Simulation summary

In1 Ti2 Zn1 (2 1 1) surface (space group P4/mmm, No. 123)
functional: DFT (r2SCAN)
specific surface energy: 1.7 J/m²

Ag2HgSnTeS3 (space group Cm), (001) surface
functional: DFT (r2SCAN)
remark: may be polar
specific surface energy: 0.7 J/m²

Bi3 In3 Zr10 (101̄2) surface (space group P6̄2m, No. 189)
functional: DFT (r2SCAN)
specific surface energy: 1.4 J/m²

Ag1 Al1 Mg2 S4 (0 1 0) surface (space group Pmn2₁, No. 31)
functional: r2SCAN+rVV10
specific surface energy: 0.7 J/m²